First-principles data

GGA-PBE predicts that MgDy<sub>2</sub>Mn<sub>2</sub> in #127 has a cell length a of 7.590 Å and a c lattice constant of 3.864 Å.
GGA-PBE gives HfMo3N4 in P2/m a cell length a of 5.004 Å, a b-axis length of 2.927 Å, a c lattice constant of 5.750 Å, a mass per unit volume of 10.30 g cm⁻³, an average nearest-neighbor distance ⟨d<sub>NN</sub>⟩ of 2.194 Å and a β angle of the conventional unit cell of 90.19 °.
rev-vdW-DF2 predicts that ordered W<sub>0.75</sub>Mo<sub>0.25</sub>Se<sub>2</sub> in #25 ((010) plane strained biaxially by +3%) has a cell length a of 3.402 Å, a b-axis length of 12.90 Å, a c lattice constant of 5.893 Å, a mass per unit volume of 8.215 g cm⁻³, an average nearest-neighbor distance ⟨d<sub>NN</sub>⟩ of 2.563 Å and a minimum first-shell coordination distance d<sub>min</sub> of Se of 2.558 Å.
GGA-PBEsol predicts that Mn2NiCo in C2/m (at 7.5 GPa) has a cell length a of 8.084 Å, a b-axis length of 2.402 Å, a c lattice constant of 4.150 Å, a mass per unit volume of 9.517 g cm⁻³, an average nearest-neighbor distance ⟨d<sub>NN</sub>⟩ of 2.384 Å and a ⟨d⟩ from the Ni site to its 12 NNs of 2.418 Å.